First-principles data

formula & symmetry & theory & remark & result \\
\hline
ErCu3O2(SeO3)2Cl francisite & - & HSE06 & 4f moments left out & largest magnitude of the magnetisation integrated over one Cu-centred atomic sphere 0.74 μ_B; largest magnitude of the magnetisation integrated over one O-centred atomic sphere 0.20 μ_B \\
cubic Cu$_{3}$Ni$_{4}$ZrO$_{12}$ & Im$\bar{3}$ & HSE06 & - & largest magnitude of the magnetisation integrated over one Ni-centred atomic sphere 1.21 μ_B; largest magnitude of the magnetisation integrated over one Cu-centred atomic sphere 0.24 μ_B \\
tetragonal Ce$_{4}$ThN$_{5}$H$_{4}$ & I$\bar{4}$ & HSE06 & - & largest magnitude of the magnetisation integrated over one Ce-centred atomic sphere 0.24 μ_B \\
monoclinic VO$_{2}$Te & C2/m & HSE06 & - & largest magnitude of the magnetisation integrated over one V-centred atomic sphere 0.89 μ_B \\